DFT results

a 6-atom Ti cluster on Pt(111), lowest flat-lying form / r²SCAN+rVV10 / shortest intracluster Ti–Ti distance: 3.08 Å / d_min(Pt_surf): 2.32 Å / q_B(cluster): 6.82 e / Hirshfeld net spin population N↑ − N↓ of the cluster: 5.8 μ_B / cluster adhesion energy referenced to the unrelaxed gas-phase cluster in its supported shape (positive means bound): 29.10 eV